First-principles data

Crystal  Case  Method  Remark  Result
gas-phase reaction AlH2I → AlH + HI  -  ωB97M-V//PBE0-D3(BJ)  this method missed its lab check  ΔrH(298 K) 256.1 kJ mol⁻¹
the gas-phase reaction AlH(CH3)F → Al(CH3)F + H  -  ωB97M-V//PBE0-D3(BJ)  not checked against measurements  ΔrH(298 K) 360.1 kJ mol⁻¹
gas-phase reaction As(NMe2)3 + NH3 → As(NH2)(NMe2)2 + HNMe2  -  ωB97M-V//PBE0-D3(BJ)  not checked against measurements  ΔH_rxn at 298 K 10.1 kJ mol⁻¹; ΔGr at 298 K and 1 bar 2 kJ mol⁻¹; ΔGr at 500 K and 1 bar -4 kJ mol⁻¹; ΔGr at 700 K and 1 bar -10 kJ mol⁻¹
gas-phase ligand exchange AlH(CH3)2 + AlH3 → AlH2(CH3) + AlH2(CH3)  -  CCSD(T)//ωB97X-D3(BJ)  not checked against measurements  ΔrH(298 K) 0.3 kJ mol⁻¹
gas-phase abstraction Cu(iPr-amd) + Cl → Cu(CH3CH(CH3)NC(CH3)NC(CH3)CH3) + HCl  iPr-amd: N,N'-diisopropylacetamidinate  r2SCAN-D4//ωB97X-D3(BJ)  the same calculation in ωB97M-V missed its lab check on transition metals' reaction enthalpies  ΔrH(298 K) -136.5 kJ mol⁻¹
gas-phase reaction BHBr2 → BBr2 + H  -  ωB97M-V//PBE0-D3(BJ)  not checked against measurements  ΔrH(298 K) 439.0 kJ mol⁻¹
the gas-phase reaction Ta((CH3)3CN)(N(CH3)2)3 → Ta((CH3)3CN)(N(CH3)2)2 + N(CH3)2  -  PBE0-D3(BJ)  not checked against measurements  ΔrH(298 K) 369.6 kJ mol⁻¹; entropy change of the reaction at 298 K and 1 bar 214 J/(mol K)
gas-phase reaction Pt(MeCp)Me3 + HF → Pt(MeCp)Me2F + CH4  -  PBE0-D3(BJ)  not checked against measurements  ΔH_rxn at 298 K 7.1 kJ mol⁻¹; ΔrS(298 K, 1 bar) -4 J/(mol K)
gas-phase reaction B(OEt)3 + H2S → B(OEt)2(SH) + EtOH  -  PBE0-D3(BJ)  not checked against measurements  ΔH_rxn at 298 K 62.1 kJ mol⁻¹; ΔrS(298 K, 1 bar) 31 J/(mol K)
gas-phase reaction BMe2(StBu) → BMe2(SH) + Me2C=CH2  -  CCSD(T)//PBE0-D3(BJ)  not checked against measurements  ΔH_rxn at 298 K 69.2 kJ mol⁻¹
gas-phase reaction MoCl6 + NH3 → MoCl5(NH2) + HCl  -  CCSD(T)//PBE0-D3(BJ)  not checked against measurements  ΔH_rxn at 298 K -25.1 kJ mol⁻¹
gas-phase reaction EtCpH → cyclo[C(CHCH3)CHCHCHCH] + H2  EtCpH: 1-ethylcyclopentadiene  PBE0-D3(BJ)  not checked against measurements  ΔrH(298 K) 115.0 kJ mol⁻¹; entropy change of the reaction at 298 K and 1 bar 122 J/(mol K)
exchange reaction MoF6(g) + TiCl4(g) → MoClF5(g) + TiCl3F(g)  -  ωB97M-V//ωB97X-D3(BJ)  not checked against measurements  ΔrH(298 K) 7.0 kJ mol⁻¹; reaction free energy ΔG at 100 °C and 1 bar -2.9 kJ mol⁻¹; reaction free energy ΔG at 200 °C and 1 bar -5.6 kJ mol⁻¹; reaction free energy ΔG at 300 °C and 1 bar -8.4 kJ mol⁻¹; reaction free energy ΔG at 400 °C and 1 bar -11.1 kJ mol⁻¹
the gas-phase reaction InMe2Cl + H2O → InMe2(OH) + HCl  -  CCSD(T)//PBE0-D3(BJ)  not checked against measurements  ΔH_rxn at 298 K 91.3 kJ mol⁻¹
gas-phase reaction Al(N(CH3)2)2(CH3O) → Al(N(CH3)2)(CH3O) + N(CH3)2  -  RPBE//PBE0-D3(BJ)  not checked against measurements  ΔrH(298 K) 306.1 kJ mol⁻¹
bimolecular gas-phase addition step SiH4 + RuO4 → RuH(O)3(SiH3O)  -  ωB97M-V//ωB97X-D3(BJ)  not checked against measurements; a species has a lower, rearranged form  ΔrH(298 K) 6.3 kJ mol⁻¹; reaction free energy ΔG at 100 °C and 1 bar 47.6 kJ mol⁻¹; reaction free energy ΔG at 200 °C and 1 bar 59.0 kJ mol⁻¹; reaction free energy ΔG at 300 °C and 1 bar 70.1 kJ mol⁻¹; reaction free energy ΔG at 400 °C and 1 bar 81.1 kJ mol⁻¹
gas-phase reaction Co(acac)(CO)2 + NH3 → Co(NH2)(CO)2 + Hacac  acac: acetylacetonato  CCSD(T)//PBE0-D3(BJ)  not checked against measurements; a ground state's spin is unsure; a large T1 diagnostic  ΔH_rxn at 298 K 148.2 kJ mol⁻¹
gas-phase reaction B(NEtMe)3 → B(NHMe)(NEtMe)2 + C2H4  -  PBE0-D3(BJ)  not checked against measurements  ΔH_rxn at 298 K 88.4 kJ mol⁻¹; ΔrS(298 K, 1 bar) 182 J/(mol K)
gas-phase reaction Hdmap → CH3N(CH2)CH3 + CH3CHOH  Hdmap: 1-dimethylamino-2-propanol  r2SCAN-D4//PBE0-D3(BJ)  not checked against measurements  ΔrH(298 K) 295.9 kJ mol⁻¹
gas-phase reaction N(CH3)3 → N(CH3)2 + CH3  -  r2SCAN-D4//PBE0-D3(BJ)  -  ΔrH(298 K) 289.3 kJ mol⁻¹
gas-phase reaction Ru(acac)3 → Ru(CH3C(O)CHCO)(acac)2 + CH3  acac: acetylacetonate  r2SCAN-D4//PBE0-D3(BJ)  not checked against measurements  ΔrH(298 K) 233.8 kJ mol⁻¹
gas-phase ligand exchange SiH2Cl2 + Al(N(CH3)2)3 → SiHCl2N(CH3)2 + AlH(N(CH3)2)2  -  r2SCAN-D4//ωB97X-D3(BJ)  not checked against measurements  ΔrH(298 K) 1.2 kJ mol⁻¹
gas-phase reaction WCp2H2 + HF → WCp2HF + H2  -  CCSD(T)//PBE0-D3(BJ)  -  ΔH_rxn at 298 K -9.2 kJ mol⁻¹
gas-phase reaction CdMe2 + H2O → CdMe(OH) + CH4  -  CCSD(T)//PBE0-D3(BJ)  not checked against measurements  ΔH_rxn at 298 K -40.5 kJ mol⁻¹